Computed values

TcLaNa13KSi4O20 [P1] | HSE06 | computed minimum direct band gap 1.87 eV | computed band gap with SOC 1.87 eV
K7P3 [P63/mmc] | HSE06 | computed minimum direct band gap 0.55 eV